crystal, space group, functional, remark, result
Au1 Nb1 Pd6, #123, r2SCAN, -, ρ 12.49 g/cm3; energy relative to the most stable decomposition products -21 meV per atom; E_coh per atom 4.64 eV atom⁻¹; density of states at the Fermi level 0.49 per eV per atom
K2NiF4-type dicalcium silicate, -, HSE06, -, calculated E_gap 6.13 eV
Ag1 Ca3 Sn3(112) slab, #44, r2SCAN, -, γ_surf 0.60 J m-2
Mn7SiO12, I41/acd, r2SCAN, -, bulk modulus 188 GPa
Ge1 H1 Ti2, #194, r2SCAN, the magnetic order is undecided, net spin moment 0.23 μ_B/atom
Cu2 Hg1 S2 Se2 Si1(001) slab, #5, r2SCAN, -, γ_surf 0.39 J m-2
B1 N1 Nb2, #63, r2SCAN, -, bulk modulus 299 GPa
La2 O5 Zn2, #62, r2SCAN, -, ρ 6.49 g/cm3; energy relative to the most stable decomposition products 52 meV per atom; E_coh per atom 5.50 eV atom⁻¹